When tetragonal ordered PtTa$_{0.75}$Nb$_{0.25}$ (I4/mmm) is calculated with r2SCAN+D3(BJ), the density of states within about 0.2 eV of the Fermi level is 0.511 states/eV per atom.
When tetragonal Hf2 Pt3 (I4/mmm) is calculated with OFR2, the volume is 17.3 Å³ per atom.
We ran PBEsol on Ba2ZrFeO6 (Fm-3m) (remark: doubtful) and found that its longitudinal speed of sound in a polycrystal is 6.838 km/s, its transverse speed of sound in a polycrystal is 3.950 km/s and its elastic Debye temperature is 559.5 K.
We ran PBEsol on tetragonal ordered PdIn$_{0.5}$Ga$_{0.5}$Sn (P$\bar{4}$m2) and found that its density of states within about 0.4 eV of the Fermi level is 0.369 states/eV per atom, its highest zone-centre vibration of the computed cell is 190.7 cm⁻¹ and its energy of mixing from PdInSn and PdGaSn in the F-43m structure is 7.052 meV/atom.
When orthorhombic C1 N4 Si2 (Aea2) (-1% isotropic strain within the (001) plane) is calculated with SCAN0, the calculated band gap is 6.91 eV.
We ran r2SCAN on hexagonal C1 Se1 Y2 (P6$_{3}$/mmc) and found that its lattice constant a is 3.765 Å, its lattice constant c is 13.25 Å, its density is 5.487 g/cm³ and its mean distance to the nearest neighbour is 2.647 Å.
When tetragonal ordered BeSn$_{0.5}$Ge$_{0.5}$P$_{2}$ (I$\bar{4}$) (-1% isotropic strain within the (001) plane) is calculated with HSE06 (remark: without LO-TO splitting), the highest zone-center phonon is 621 cm⁻¹.
We ran PET-OMat-S (machine-learned potential) on tetragonal Al5 Ir1 Ni2 Ru2 (P4mm) (uniaxial strain ε = +3% along [100]) and found that its energy relative to the unstrained cell is 6.769 meV/atom and its uniaxial stress, positive in tension is 5.456 GPa.
When monoclinic Ge1 Ru5 (P2/m) (uniaxial strain ε = -1% along [010]) is calculated with r2SCAN+SOC, the volume is 13.7 Å³ per atom.
We ran rev-vdW-DF2 on TiNbMn2 (P4/mmm) and found that its density of states within about 0.2 eV of the Fermi level is 0.775 states/eV per atom, its mean Fermi velocity is 3.707 10⁵ m/s, its spin polarisation near the Fermi level is -12.13 % and its largest spin moment on one atom is 0.288 μB.
We ran PBEsol on Ca3Cu2 (Immm) and found that its density of states within about 0.2 eV of the Fermi level is 0.769 states/eV per atom, its Drude plasma energy (mean over directions) is 4.220 eV and its resistivity times mean free path, ρλ (mean over directions) is 14.54 10⁻¹⁶ Ω m².
When orthorhombic Br1 Cl2 F4 I1 K4 (Amm2) is calculated with PBEsol, the electron effective mass is 1.10 electron masses.
We ran HISS+SOC on rhombohedral ordered CdSe$_{0.75}$Te$_{0.25}$ (R3m) and found that its calculated smallest direct gap is 0.929 eV.
We ran BLYP on cubic K2 O6 Ru1 Ti1 (Fm$\bar{3}$m) and found that its volume is 12.4 Å³ per atom.
When Ga4Te5Se (Cm) is calculated with HSE06+D3(BJ) (remark: doubtful: it includes the strain energy of another functional's geometry), the energy of mixing from Ga2Se3 and Ga2Te3 in the C2/m structure is 18.28 meV/atom.
When tetragonal Ba1 Lu1 Te2 (P4/mmm) is calculated with PBEsol, the lowest optical phonon at the zone centre (negative if imaginary) is 39.71 cm⁻¹.